Task: estimate the r2SCAN result for Cu4 Ga1 Ge1 (space group Imma, orthorhombic).
Answer: spectral reflectance R(λ) at 450 nm 59 %, spectral reflectance R(λ) at 550 nm 60 %, spectral reflectance R(λ) at 633 nm 67 % and spectral reflectance R(λ) at 650 nm 70 %

Q: What does r2SCAN give for Cu1 Hf3 Pd2 Zn3 (space group P-62m, hexagonal)?
A: The spectral reflectance R(λ) at 450 nm is 53 %, the spectral reflectance R(λ) at 550 nm is 58 %, the spectral reflectance R(λ) at 633 nm is 57 % and the spectral reflectance R(λ) at 650 nm is 58 %.

Task: estimate the r2SCAN result for Au1 Hf4 Pd1 (space group P4/mmm, tetragonal).
Answer: spectral reflectance R(λ) at 450 nm 51 %, spectral reflectance R(λ) at 550 nm 54 %, spectral reflectance R(λ) at 633 nm 56 % and spectral reflectance R(λ) at 650 nm 55 %

Q: What does r2SCAN give for Pd1 Pt1 Zr4 (space group P4/mcc, tetragonal)?
A: The spectral reflectance R(λ) at 450 nm is 53 %, the spectral reflectance R(λ) at 550 nm is 59 %, the spectral reflectance R(λ) at 633 nm is 61 % and the spectral reflectance R(λ) at 650 nm is 61 %.

Task: estimate the r2SCAN result for B1 Ga1 Ir1 (space group Cmcm, orthorhombic).
Answer: spectral reflectance R(λ) at 450 nm 44 %, spectral reflectance R(λ) at 550 nm 45 %, spectral reflectance R(λ) at 633 nm 46 % and spectral reflectance R(λ) at 650 nm 46 %

Task: estimate the r2SCAN result for B2 ScPt (space group Pm-3m, cubic).
Answer: spectral reflectance R(λ) at 450 nm 13 %, spectral reflectance R(λ) at 550 nm 56 %, spectral reflectance R(λ) at 633 nm 64 % and spectral reflectance R(λ) at 650 nm 64 %

Task: estimate the r2SCAN result for Y5Pd4Cu (space group P4/mmm).
Answer: spectral reflectance R(λ) at 450 nm 32 %, spectral reflectance R(λ) at 550 nm 47 %, spectral reflectance R(λ) at 633 nm 60 % and spectral reflectance R(λ) at 650 nm 62 %

Task: estimate the r2SCAN result for Ca2Pd4AlSi3 (space group P-4m2).
Answer: spectral reflectance R(λ) at 450 nm 57 %, spectral reflectance R(λ) at 550 nm 61 %, spectral reflectance R(λ) at 633 nm 67 % and spectral reflectance R(λ) at 650 nm 67 %

Task: estimate the r2SCAN result for Ir3 Y3 Zn1 (space group Cmcm, orthorhombic).
Answer: spectral reflectance R(λ) at 450 nm 47 %, spectral reflectance R(λ) at 550 nm 50 %, spectral reflectance R(λ) at 633 nm 54 % and spectral reflectance R(λ) at 650 nm 56 %

Q: What does r2SCAN give for As1 Nb2 Ta1 (space group I-4, tetragonal)?
A: The spectral reflectance R(λ) at 450 nm is 54 %, the spectral reflectance R(λ) at 550 nm is 55 %, the spectral reflectance R(λ) at 633 nm is 56 % and the spectral reflectance R(λ) at 650 nm is 57 %.

Task: estimate the r2SCAN result for La1 Pd2 Zn2 (space group I4/mmm, tetragonal).
Answer: spectral reflectance R(λ) at 450 nm 50 %, spectral reflectance R(λ) at 550 nm 50 %, spectral reflectance R(λ) at 633 nm 56 % and spectral reflectance R(λ) at 650 nm 59 %

Q: What does r2SCAN give for Au3 Ga1 Y2 (space group Pmm2, orthorhombic)?
A: The spectral reflectance R(λ) at 450 nm is 42 %, the spectral reflectance R(λ) at 550 nm is 51 %, the spectral reflectance R(λ) at 633 nm is 57 % and the spectral reflectance R(λ) at 650 nm is 58 %.

Task: estimate the r2SCAN result for Ag2 La3 Ru1 (space group Immm, orthorhombic).
Answer: spectral reflectance R(λ) at 450 nm 51 %, spectral reflectance R(λ) at 550 nm 52 %, spectral reflectance R(λ) at 633 nm 59 % and spectral reflectance R(λ) at 650 nm 60 %

Task: estimate the r2SCAN result for Ba2Au4In3Ge (space group P-4m2).
Answer: spectral reflectance R(λ) at 450 nm 58 %, spectral reflectance R(λ) at 550 nm 64 %, spectral reflectance R(λ) at 633 nm 68 % and spectral reflectance R(λ) at 650 nm 68 %

Task: estimate the r2SCAN result for Ta1 Ti2 W6 (space group C2/m, monoclinic).
Answer: spectral reflectance R(λ) at 450 nm 53 %, spectral reflectance R(λ) at 550 nm 55 %, spectral reflectance R(λ) at 633 nm 58 % and spectral reflectance R(λ) at 650 nm 59 %

Q: What does r2SCAN give for Ta1 W7 (space group R-3m, rhombohedral)?
A: The spectral reflectance R(λ) at 450 nm is 52 %, the spectral reflectance R(λ) at 550 nm is 55 %, the spectral reflectance R(λ) at 633 nm is 57 % and the spectral reflectance R(λ) at 650 nm is 58 %.

Task: estimate the r2SCAN result for Pt5 Zn1 (space group Cmmm, orthorhombic).
Answer: spectral reflectance R(λ) at 450 nm 67 %, spectral reflectance R(λ) at 550 nm 71 %, spectral reflectance R(λ) at 633 nm 72 % and spectral reflectance R(λ) at 650 nm 73 %

Task: estimate the r2SCAN result for BaAuSi (space group P-6m2).
Answer: spectral reflectance R(λ) at 450 nm 47 %, spectral reflectance R(λ) at 550 nm 63 %, spectral reflectance R(λ) at 633 nm 57 % and spectral reflectance R(λ) at 650 nm 56 %

Q: What does r2SCAN give for Ru3 Y1 Zr2 (space group P4/mmm, tetragonal)?
A: The spectral reflectance R(λ) at 450 nm is 45 %, the spectral reflectance R(λ) at 550 nm is 46 %, the spectral reflectance R(λ) at 633 nm is 53 % and the spectral reflectance R(λ) at 650 nm is 54 %.

Task: estimate the r2SCAN result for Ag3 Ir1 La4 (space group P4/mmm, tetragonal).
Answer: spectral reflectance R(λ) at 450 nm 47 %, spectral reflectance R(λ) at 550 nm 51 %, spectral reflectance R(λ) at 633 nm 43 % and spectral reflectance R(λ) at 650 nm 43 %

Task: estimate the r2SCAN+rVV10 result for As2 In1 Te3 Y6 (space group C2/m, monoclinic).
Answer: spectral reflectance R(λ) at 450 nm 31 %, spectral reflectance R(λ) at 550 nm 28 %, spectral reflectance R(λ) at 633 nm 29 % and spectral reflectance R(λ) at 650 nm 29 %

Q: What does r2SCAN give for Al3 Hf1 Sc4 (space group P4/mmm, tetragonal)?
A: The spectral reflectance R(λ) at 450 nm is 52 %, the spectral reflectance R(λ) at 550 nm is 53 %, the spectral reflectance R(λ) at 633 nm is 59 % and the spectral reflectance R(λ) at 650 nm is 59 %.

Task: estimate the r2SCAN result for Au1 Ga3 Sr1 (space group I4mm, tetragonal).
Answer: spectral reflectance R(λ) at 450 nm 52 %, spectral reflectance R(λ) at 550 nm 57 %, spectral reflectance R(λ) at 633 nm 67 % and spectral reflectance R(λ) at 650 nm 68 %

Q: What does r2SCAN give for Ca1 Mg2 Si2 (space group I4/mmm, tetragonal)?
A: The spectral reflectance R(λ) at 450 nm is 48 %, the spectral reflectance R(λ) at 550 nm is 53 %, the spectral reflectance R(λ) at 633 nm is 49 % and the spectral reflectance R(λ) at 650 nm is 48 %.

Q: What does r2SCAN+rVV10 give for Ba2 Cd1 (space group I4/mmm, tetragonal)?
A: The spectral reflectance R(λ) at 450 nm is 46 %, the spectral reflectance R(λ) at 550 nm is 55 %, the spectral reflectance R(λ) at 633 nm is 59 % and the spectral reflectance R(λ) at 650 nm is 61 %.

Task: estimate the r2SCAN result for Pd2 Sc5 (space group Ibam, orthorhombic).
Answer: spectral reflectance R(λ) at 450 nm 43 %, spectral reflectance R(λ) at 550 nm 48 %, spectral reflectance R(λ) at 633 nm 53 % and spectral reflectance R(λ) at 650 nm 54 %

Q: What does r2SCAN give for Li1 O8 (space group R-3m, rhombohedral)?
A: The spectral reflectance R(λ) at 450 nm is 11 %, the spectral reflectance R(λ) at 550 nm is 7 %, the spectral reflectance R(λ) at 633 nm is 3 % and the spectral reflectance R(λ) at 650 nm is 3 %.

Task: estimate the r2SCAN result for Cu1 Ir2 Te4 (space group Fd-3m, cubic).
Answer: spectral reflectance R(λ) at 450 nm 47 %, spectral reflectance R(λ) at 550 nm 42 %, spectral reflectance R(λ) at 633 nm 42 % and spectral reflectance R(λ) at 650 nm 42 %

Task: estimate the r2SCAN result for Sc3NiIn5 (space group P-62m).
Answer: spectral reflectance R(λ) at 450 nm 49 %, spectral reflectance R(λ) at 550 nm 47 %, spectral reflectance R(λ) at 633 nm 51 % and spectral reflectance R(λ) at 650 nm 52 %

Q: What does r2SCAN+rVV10 give for La6 P2 Se3 Sn1 (space group C2/m, monoclinic)?
A: The spectral reflectance R(λ) at 450 nm is 30 %, the spectral reflectance R(λ) at 550 nm is 25 %, the spectral reflectance R(λ) at 633 nm is 23 % and the spectral reflectance R(λ) at 650 nm is 24 %.

Q: What does r2SCAN give for Ag1 Mg3 S4 (space group Pm-3m, cubic)?
A: The spectral reflectance R(λ) at 450 nm is 8 %, the spectral reflectance R(λ) at 550 nm is 9 %, the spectral reflectance R(λ) at 633 nm is 8 % and the spectral reflectance R(λ) at 650 nm is 10 %.

Task: estimate the r2SCAN result for Ga1 O1 Sc3 (space group C2/m, monoclinic).
Answer: spectral reflectance R(λ) at 450 nm 46 %, spectral reflectance R(λ) at 550 nm 48 %, spectral reflectance R(λ) at 633 nm 50 % and spectral reflectance R(λ) at 650 nm 50 %